## baddeleyite-type HfO2, nitrogen replacing oxygen complexed with aluminum replacing hafnium, charge +3, spin 1/2, on the O site with 3 Hf at a mean 2.08 Å, about C1 symmetry, nucleus: O with 1 Al at 1.85 Å and 3 Hf at 2.19 to 2.26 Å, 2.61 Å from the atom with the most spin
r2SCAN on HSE06 geometries results
remark: in a test radical the isotropic part was over 25% off the all-electron value
Fermi contact hyperfine coupling a_iso of ¹⁷O: -2.85 MHz
b(¹⁷O) in A∥ = a + 2b: -2.48 MHz

## α-quartz O2Si, antimony replacing silicon, charge 0, spin 1/2, about C1 symmetry, nucleus: O with 1 Si at 1.62 Å and 1 Sb at 1.97 Å, 1.97 Å from the atom with the most spin
DD-PBE0 on HSE06 geometries results
Fermi contact hyperfine coupling a_iso of ¹⁷O: -109 MHz
b(¹⁷O) in A∥ = a + 2b: -41.7 MHz
nuclear quadrupole coupling constant of ¹⁷O: -5.13 MHz
local spin population from Voronoi analysis: 0.234 electrons